A neutral missing Ge atom (v_Ge) (next to 1 Si and 3 Sn) in monoclinic Ge₂Si₇Sn₅ (Cm, No. 8) (42-atom cell, chemical potentials of the pure elements) was studied in HSE06 (remark: doubtful: it includes the strain energy of another functional's geometry), where its E_form equals 2.12 eV.